Calculated properties

Calculations on Ta on Ga's site in zinc-blende GaAs (F-43m) (net spin 1 μB at charge +1 and 2 μB at charge 0) with r2SCAN (remark: such values missed their lab check) yield an emission FWHM at 0 K for electron capture in charge state +1 of 0.10 eV and an emission bandwidth at 0 K for hole capture by a center of charge 0 of 0.10 eV. With DD-r2SCAN, we obtain for substitutional vanadium in carbon (Fd-3m, No. 227) (total spin moment of 1 μB in the 0 charge state and 2 μB in the -1 charge state) (remark: such values missed their lab check) an emission FWHM at 0 K for electron capture in charge state 0 of 0.17 eV and an emission bandwidth at 0 K for hole capture by a center of charge -1 of 0.16 eV.